| Formula | Space group | System | Theory | Remark | Result |
|---|---|---|---|---|---|
| Ti₃S | Cmcm | - | DFT-PBEsol | - | volume per atom 15 Å³ per atom |
| ZnAlAsSe | R3m | ε_biax = -1.5% in the (0001) plane | DFT-r2SCAN | - | strain along the (0001) plane normal 0.834 % |
| Sc₃BiSeTe₅ | Cm | ε_biax = +2% in the (100) plane | vdW-DF2 | - | theoretical minimum direct energy gap 0.846 eV |
| LiHfNO | P6̄m2 | - | MACE-MPA-0 (machine-learned potential) | - | formation energy from the elements -2.2 eV atom⁻¹ |
| TiW2N3 | R32 | - | DFT-r2SCAN | - | density of states within about 0.4 eV of the Fermi energy 0.325 states/eV per atom |
| LiCaZn₄Ga₂Al₂ | C222 | - | DFT-PBEsol | doubtful: the cell and its end members may not have kept one structure | CaZn₂GaAl–LiZn₂GaAl mixing energy (I4̄m2 endmembers as reference) 4.858 meV/atom |
| Ti2LiSb3 | P-4m2 | - | DFT-HSE06 | - | theoretical E_gap 0.0 eV |
| SrCaZn4Bi4 | C2/m | - | DFT-HSE06 | - | formation energy from the elements -0.4 eV atom⁻¹ |
| SnFe₂I₆ | C2/m | - | r²SCAN+rVV10 | without LO-TO splitting | highest Γ-point phonon frequency 170 cm⁻¹ |
| Y₄S₃O₄ | Amm2 | - | r²SCAN+D3(BJ) | - | electron effective mass m* 0.37 m_e |
| TiOsIrIn | F4̄3m | - | DFT-PBEsol | without LO-TO splitting | highest Γ-point phonon frequency 217 cm⁻¹ |
| Rb₂Ca₂SbBi | P4mm | - | DFT-r2SCAN | without LO-TO splitting | highest Γ-point phonon frequency 194 cm⁻¹ |
| Nb₅Mn | Cmmm | - | DFT-PBEsol | - | lowest optical-branch frequency at the BZ center (negative for an imaginary mode) 126.7 cm⁻¹ |
| Ni₉CuAg₂ | C2/m | - | DFT-r2SCAN | - | theoretical density 9.500 g/cm³; average nearest-neighbor distance ⟨dNN⟩ 2.461 Å; lattice parameter a 4.428 Å; b-axis lattice constant 7.668 Å; length of lattice vector c 8.445 Å; conventional unit cell angle β 100.1 deg |
| K₂HfH₆ | P6̄2m | ε_biax = +0.5% in the (0001) plane | DFT-r2SCAN | - | E(ε) − E(0) 0.184 meV/atom; average in-plane stress (σxx + σyy)/2 (tensile > 0) 0.463 GPa |
| B2 TiCo | Pm-3m | - | DFT (LDA) | - | magnetic moment 0.0 Bohr magnetons per atom |